DFT results

trigonal Ru3Rh2Co5 [P3m1], substitutional Fe impurity at the Ru site (Fe(Ru)) (site 3 of 3), 16.7% Fe
functional: DFT (PBEsol)
remark: doubtful
density of states within about 0.4 eV of the Fermi level: 1.198 states/eV per atom
spin polarisation near the Fermi level: -7.00 %
net spin moment of the cell: 12.37 μB
largest spin moment on one atom: 2.351 μB

rhombohedral Hf2PSe2 [R-3m], substitutional Mo impurity at the Hf site (Mo(Hf)), 1 in 14
functional: rVV10
density of states within about 0.4 eV of the Fermi level: 0.283 states/eV per atom

tetragonal U2Ir2In [P4/mbm], substitutional Sn impurity at the In site (Sn(In)), 1 in 6
functional: r2SCAN meta-GGA
density of states within about 0.4 eV of the Fermi level: 1.285 states/eV per atom
spin polarisation near the Fermi level: 46.36 %
net spin moment of the cell: 20.79 μB
largest spin moment on one atom: 1.796 μB

AgBrCl, neutral Br-on-Cl antisite defect (Br(Cl)) in a sheet, 36-atom cell
functional: r2SCAN meta-GGA
density of states within about 0.4 eV of the Fermi level: 0.769 states/eV per atom

cubic Ba4Sb3 [I-43d], substitutional Cs impurity at the Ba site (Cs(Ba)), 1 in 16
functional: DFT-LDA
density of states within about 0.4 eV of the Fermi level: 1.007 states/eV per atom

orthorhombic Hf2ZrNbN4 [Pmm2]
functional: HSE03
density of states within about 0.4 eV of the Fermi level: 0.287 states/eV per atom

orthorhombic Co4V2SiGe3 [Amm2]
functional: r2SCAN+rVV10
density of states within about 0.4 eV of the Fermi level: 0.851 states/eV per atom
spin polarisation near the Fermi level: 2.05 %
largest spin moment on one atom: 2.248 μB

orthorhombic Ca5SbP2 [Fmmm], substitutional Bi impurity at the P site (Bi(P)), 1 in 8
functional: HSE06 hybrid DFT
density of states within about 0.4 eV of the Fermi level: 0.253 states/eV per atom

tetragonal TiPd5Si [P4/mmm], neutral Pd-on-Ti antisite defect (Pd(Ti)), 28-atom cell
functional: HSE06 hybrid DFT
density of states within about 0.4 eV of the Fermi level: 0.244 states/eV per atom

Nb3Br8, neutral Br vacancy (site 3 of 4) in a sheet, 33-atom cell
functional: DFT (PBEsol)
density of states within about 0.4 eV of the Fermi level: 0.283 states/eV per atom

HfZr2N [Cmc21], neutral N vacancy, 32-atom cell
functional: N12
density of states within about 0.4 eV of the Fermi level: 0.737 states/eV per atom

trigonal Sr2YS3 [P-3m1]
functional: HSE06 hybrid DFT
density of states within about 0.4 eV of the Fermi level: 0.226 states/eV per atom

tetragonal Rh3Ni3Cu2Al8 [P4/mmm], neutral Ni-on-Cu antisite defect (Ni(Cu)), 32-atom cell
functional: vdW-DF2
density of states within about 0.4 eV of the Fermi level: 0.399 states/eV per atom

cubic Ti3Sn [Pm-3n], substitutional Cd impurity at the Sn site (Cd(Sn)), 1 in 8
functional: HSE06 hybrid DFT
density of states within about 0.4 eV of the Fermi level: 1.075 states/eV per atom

cubic Ta4AlS8 [F-43m], substitutional Br impurity at the S site (Br(S)) (3-fold site), 12.5% Br
functional: r2SCAN-L
density of states within about 0.4 eV of the Fermi level: 0.176 states/eV per atom

tetragonal TaWMo14 [P4/mmm], neutral Mo vacancy (V(Mo)) (site 1 of 5), 32-atom cell
functional: HSE06 hybrid DFT
density of states within about 0.4 eV of the Fermi level: 0.468 states/eV per atom

monoclinic ZrAuGe2 [C2/m], substitutional Hg impurity at the Au site (Hg(Au)), 1 in 8
functional: HSE06 hybrid DFT
density of states within about 0.4 eV of the Fermi level: 0.353 states/eV per atom

monoclinic Cu2HgSnSe3Te [Cm], neutral Sn-on-Hg antisite defect (Sn(Hg)), 32-atom cell
functional: r2SCAN meta-GGA
density of states within about 0.4 eV of the Fermi level: 0.115 states/eV per atom

tetragonal Pt5NiP [P4/mmm]
functional: HSE06 hybrid DFT
remark: not the ground state; doubtful
density of states within about 0.4 eV of the Fermi level: 0.607 states/eV per atom

Ca2Au3InAl4 [P-4m2]
functional: WC
density of states within about 0.4 eV of the Fermi level: 0.400 states/eV per atom

L12 TiIr3 [Pm-3m], substitutional Zr impurity at the Ti site (Zr(Ti)), 1 in 8
functional: MS-PBEl
density of states within about 0.4 eV of the Fermi level: 0.715 states/eV per atom

BaMg8Al4 [I4/mmm]
functional: DFT (PBEsol)
density of states within about 0.4 eV of the Fermi level: 0.402 states/eV per atom

cubic YbCu4Cd [F-43m], neutral Cu-on-Cd antisite defect (Cu(Cd)), 24-atom cell
functional: HSE06 hybrid DFT
density of states within about 0.4 eV of the Fermi level: 0.418 states/eV per atom

trigonal Hf3Zr3NiBi2 [P31m]
functional: AM05
density of states within about 0.4 eV of the Fermi level: 0.766 states/eV per atom